Computed values

[PBE+D3(BJ)] rhombohedral CdCl2 (R-3m) (remark: doubtful): lattice thermal conductivity κL along c at 300 K = 0.831 W/(m K)